Calculated properties

Q: What does DFT (r2SCAN) give for a-(Al<sub>2</sub>O<sub>3</sub>)<sub>0.639</sub>(CaO)<sub>0.197</sub>(SiO<sub>2</sub>)<sub>0.164</sub> (remark: a learned potential made the glass)?
A: The static dielectric constant is 8.51.

Q: What does r²SCAN+rVV10 give for a-Sb<sub>30</sub>Te<sub>70</sub> (at.%) (remark: a learned potential made the glass)?
A: The density is 5.888 g/cm³, the Young's modulus is 20.9 GPa, the mean coordination is 2.61 and the formation energy is 0.0226 eV/atom.

Task: estimate the r²SCAN with HSE06's shift result for amorphous Sn44In21Al20Ga15 oxide (remark: a learned potential made the glass).
Answer: refractive index at 633 nm 1.997

Q: What does DFT (r2SCAN) give for a-(Ta<sub>2</sub>O<sub>5</sub>)<sub>0.626</sub>(TiO<sub>2</sub>)<sub>0.276</sub>(HfO<sub>2</sub>)<sub>0.098</sub> (remark: a learned potential made the glass)?
A: The static dielectric constant is 19.1.

Q: What does r²SCAN with HSE06's shift give for amorphous Sb34Ge25Te41 (remark: a learned potential made the glass; this method failed a lab check: Tauc gap, between like materials)?
A: The theoretical Tauc gap is 0.339 eV.

Q: What does r²SCAN+rVV10 give for amorphous La82Hf18 oxide (remark: a learned potential made the glass)?
A: The density is 6.755 g/cm³, the Young's modulus is 86.2 GPa, the mean coordination of the cations is 6.41, the mean bond length is 2.398 Å and the formation energy is -3.71 eV/atom.

Task: estimate the r²SCAN with HSE06's shift result for amorphous Ge14Se72S14 (remark: a learned potential made the glass).
Answer: refractive index at 1550 nm 2.435

Task: estimate the DFT (r2SCAN) result for amorphous Y66Zr34 oxynitride with 5% N (remark: a learned potential made the glass).
Answer: static dielectric constant 21.6